Computed values

Q: What does DFT-r2SCAN give for Ge on Al's site next to a vacancy of N in wurtzite AlN [P63mc] (net spin 0 μB at charge +2 and 1 μB at charge +1) (remark: this method missed its lab check)?
A: The transition level above valence band (+2/+1) is 2.36 eV and the transition level below conduction band (+2/+1) is 2.55 eV.

Q: What does DFT-HSE06 give for Pd_i in HfZrO4 (hafnium zirconate) [P-1, triclinic] (an ordered alloy) (remark: a lower state may be missing; less sure for a partly filled d or f shell; the host's gap may be too narrow; this method missed its lab check)?
A: The transition level above valence band (0/-2) is 4.89 eV and the transition level below conduction band (0/-2) is 0.56 eV.

Q: What does DFT-HSE06 give for the (Se_Si–Ni_i) defect complex in diamond cubic elemental silicon [Fd-3m, cubic] (net spin 0 μB at charge +2 and 1 μB at charge +1)?
A: The transition level above valence band (+2/+1) is 0.48 eV and the transition level below conduction band (+2/+1) is 0.67 eV.

Task: estimate the DFT-r2SCAN result for Os_Cd in cubic cadmium(II) telluride (net spin 2 μB at charge 0 and 3 μB at charge -1) (remark: the spin is unsure; this method missed its lab check).
Answer: transition level above valence band (0/-1) 1.13 eV and transition level below conduction band (0/-1) 0.04 eV